At the r2SCAN+rVV10 with HSE06 band edges level, monolayer PtSe2 on VSe2 (remark: this method failed a lab check: a barrier's change between two contacts, against spectra) shows a Schottky barrier Φ$_{n}$ of 0.991 eV and a Schottky barrier Φ$_{p}$ of 0.750 eV.

According to r2SCAN+rVV10 with HSE06 band edges, the Pd(111)/monolayer MoSe$_{2}$ junction (remark: this method failed a lab check: a barrier's change between two contacts, against spectra) has a Schottky barrier Φ$_{n}$ of 1.03 eV and a Schottky barrier Φ$_{p}$ of 0.775 eV.

At the r2SCAN+rVV10 with HSE06 band edges level, the Bi$_{3}$Se$_{4}$(0001) (R$\bar{3}$m)/CaSnO$_{3}$(0001) (R$\bar{3}$) interface (remark: this method failed a lab check: a barrier's change between two metals on one substrate) shows a Schottky barrier Φ$_{n}$ of 3.32 eV and a Schottky barrier Φ$_{p}$ of 1.48 eV.

According to r2SCAN+rVV10 with HSE06 band edges, the Cu(100) (Fm$\bar{3}$m)/Gd$_{3}$NbO$_{7}$(010) (Cmcm) interface (remark: this method failed a lab check: a barrier's change between two metals on one substrate; 4f levels left out) has a Schottky barrier Φ$_{n}$ of 1.24 eV and a Schottky barrier Φ$_{p}$ of 3.02 eV.